DFT results

crystal, symmetry, case, method, remark, result
AlCoF5, "C2/m, monoclinic", -, r2SCAN+U, has imaginary modes, largest imaginary phonon frequency -51 cm-1; upper limit of the phonon spectrum 819 cm-1; frequency of the highest longitudinal optical (LO) mode at the Γ point 819 cm-1
Ni4ZrHf2Sb4, "I-42m, tetragonal", -, r2SCAN meta-GGA, -, Kurtz–Perry effective second-harmonic generation coefficient dKP 103 pm/V; maximum SHG coefficient d for parallel pump and harmonic polarizations 140 pm/V; Miller δ 0.023 pm/V
BiInF6, R-3, electrons, HSE06 + spin-orbit coupling, -, absolute Seebeck coefficient S(T = 600 K) at doping level N = 1e+18 cm⁻³ -720 uV/K; absolute Seebeck coefficient S(T = 600 K) at doping level N = 1e+19 cm⁻³ -521 uV/K; absolute Seebeck coefficient S(T = 600 K) at doping level N = 1e+20 cm⁻³ -325 uV/K; absolute Seebeck coefficient S(T = 600 K) at doping level N = 1e+21 cm⁻³ -141 uV/K
CaTi2O4-type magnesium chromite, -, -, r2SCAN+U, -, gravimetric heat capacity at constant volume (298 K) 0.656 J/(g K)
tin(II) phenylphosphonate, "Cc, monoclinic", holes in the valence band, r2SCAN + spin-orbit coupling, "The holes are so heavy that they may hop rather than move in bands, which the calculation assumes", (S²σ/τ)_max at T = 300 K 6.2 ×10¹⁰ W/(m K² s); (S²σ/τ)_max at T = 600 K 8.0 ×10¹⁰ W/(m K² s); (S²σ/τ)_max at T = 900 K 8.3 ×10¹⁰ W/(m K² s)
Y15LaO24, "C2, monoclinic", mobile electrons, HSE06 + spin-orbit coupling, -, absolute Seebeck coefficient S(T = 300 K) at doping level N = 1e+18 cm⁻³ -413 uV/K; absolute Seebeck coefficient S(T = 300 K) at doping level N = 1e+19 cm⁻³ -222 uV/K; absolute Seebeck coefficient S(T = 300 K) at doping level N = 1e+20 cm⁻³ -74 uV/K
CrPSe3S, "C2/m, monoclinic", at 300 K, r2SCAN+rVV10, -, third- to second-order force ratio F3/F2 in percent at classical thermal displacements 17; percent of heat-carrying phonon scattering due to four-phonon processes 9; percentage contribution of tunneling to thermal conductivity 2
ScSbO4, "Cmmm, orthorhombic", -, r2SCAN meta-GGA, -, calculated energy gap 2.4 eV